- ScAgAu [No. 107]: HSE06 DOS within ~0.2 eV of E_F 0.286 states/eV per atom, mean Fermi velocity ⟨v_F⟩ 6.741 10⁵ m/s, shear modulus (VRH average) 48.28 GPa, E_Hill 126.2 GPa, elastic modulus C11 138.9 GPa, elastic modulus C12 105.2 GPa
- NbCu3 [I4/mmm]: r2SCAN resistivity–mean free path product in the basal plane 16.98 10⁻¹⁶ Ω m², c-axis resistivity–mean free path product 17.43 10⁻¹⁶ Ω m²